Computed values

r²SCAN predicts that TaNbVN3 (Pm) has a d_min(Nb–first shell) of 2.157 Å and a first-shell Nb bond distance (max.) of 2.216 Å.